{"formula": "TaVB3", "sg": "Cmcm", "xc": "r²SCAN", "quadrupole coupling size (V) [MHz]": 3.15, "highest NQR line (V) [MHz]": 0.673}
{"formula": "Al2CrS4", "sg": "P-1", "xc": "r²SCAN shifted to the HSE06 gap", "calculated onset above band gap [eV]": 0.40, "onset of direct absorption at 10 per μm [eV]": 3.85, "direct absorption at 589 nm [per μm]": 0.00, "efficiency of an ideal solar cell 0.5 μm thick by direct absorption [%]": 9.5}
{"formula": "Pd12Cu3In", "sg": "P4/mmm, tetragonal", "xc": "r²SCAN", "reflectance (450 nm) [%]": 62, "reflectance (550 nm) [%]": 65, "reflectance (633 nm) [%]": 68, "reflectance (650 nm) [%]": 68}
{"formula": "Cu2NiSnO4", "sg": "P2/m, monoclinic", "xc": "r²SCAN+U", "energy above hull [meV/atom]": 20, "density [g/cm³]": 6.29, "formation energy with spin-orbit coupling [eV/atom]": -1.234}